Simulation summary

Task: estimate the an optimally tuned hybrid (PBE-based, with a spin-orbit correction) result for barium oxide (I4/m).
Answer: computed excess of the least direct gap over the band gap, by the optimally tuned hybrid 0.00 eV